DFT results

substitutional nitrogen impurity (N_O) in amorphous In-Ga-Zn-O of composition In:Ga:Zn = 3:1:1, at an O site originally bonded to Ga at 1.85 Å, Ga at 1.95 Å, In at 2.16 Å, Fermi level at the conduction band minimum, against ½N2 and ½O2 / r2SCAN (remark: a learned potential made the glass; not checked against measurements, and a related check on crystals missed; one site in one model; in a larger cell the conduction band may take its electrons) / E<sub>f</sub> (q = -1): 4.67 eV
CH<sub>3</sub>CH<sub>2</sub>CH<sub>2</sub>CH<sub>3</sub>* → CH<sub>3</sub>CH<sub>2</sub>CH<sub>2</sub>CH<sub>2</sub>* + H* on Co(0001) / optB88-vdW//rev-vdW-DF2 (remark: the same calculation in rev-vdW-DF2 missed its lab check) / intrinsic activation energy of the surface step, from the adsorbed reactant: 0.98 eV / transition-state energy referenced to the vapor-phase reactant: 0.43 eV
a shorted capacitor of tetragonal (P4mm) BaTiO3 (001) between RuO2-ended SrRuO3(001) electrodes, 17 cation planes thick, ending in BaO, cubic perovskite SrRuO3 strained to fit the film, abrupt single-domain model, with Sr in place of all the outermost cations at its top interface, polarized away from the top interface / RPBE on r²SCAN+rVV10 geometries (remark: the same calculation in HSE06 missed its lab check; sensitive to spin; a band edge may be pinned at the Fermi level) / electron barrier Φ<sub>e</sub> at the interface with negative bound polarization charge: 0.91 eV / E<sub>C</sub> − E<sub>F</sub> at the interface that the polarisation points towards: 0.18 eV / hole injection barrier at the electrode from which the polarization points away: 0.97 eV / φ<sub>Bp</sub> at the interface where P points from the film into the electrode: 1.71 eV
hydroxylated MgO(111), with 13.1 bridging OH per nm², surface Mg atom (bonded to 5 O, and to N of the adsorbate; 1.1 Å below the adsorbate-free surface's top heavy atom; one of 3 alike) beside the adsorbed product of the step OH* + aniline → NHPh* + H2O, coverage 1.09 per nm² / r²SCAN on r²SCAN+rVV10 geometries (remark: the product may have lower forms) / Bader effective charge of magnesium in the ground state: 1.66 e / Bader charge on Mg in the core-hole state, including the charge of the hole: 2.29 e
initially bare Cu(111), after adsorbing 13.7 I per nm², 0.66 nm² cell / rev-vdW-DF2//r²SCAN+rVV10 (remark: a rebuilt layer, which a real surface needn't reach; r2SCAN+rVV10 missed its lab check on level shifts; r2SCAN+rVV10's magnetism here may be an artefact) / vacuum level relative to the Fermi level: 5.86 eV / work function shift with respect to the unmodified surface: 0.80 eV
monoclinic HfO<sub>2</sub> in P2<sub>1</sub>/c, No. 14, tin-hydrogen pair (Sn<sub>Hf</sub>–H<sub>i</sub>), charge -1, C1 symmetry, local vibrational mode: the 2nd highest of 3 / r2SCAN / wave number within the harmonic approximation: 1366 cm-1 / harmonic frequency with the defect's H replaced by D: 985 cm-1
inward diffusion of C at the W(110) surface, 1.8 C atoms/nm², from its most stable site on the surface to that up to 2.15 Å deep / rev-vdW-DF2 + harmonic transition-state theory / decadic logarithm of the 200 °C rate coefficient in s⁻¹: -10.9 / decadic logarithm of the 300 °C rate coefficient in s⁻¹: -6.8 / decadic logarithm of the 400 °C rate coefficient in s⁻¹: -3.9
VCl<sub>4</sub> adsorbed on hydroxylated α-Al<sub>2</sub>O<sub>3</sub>(0001) with 15.3 × 10¹⁴ bridging OH per cm², coverage 0.73 per nm², intact / rev-vdW-DF2//r²SCAN+rVV10 (remark: not checked against measurements; a bond of the surface opens) / adsorption energy (negative if bound): -1.62 eV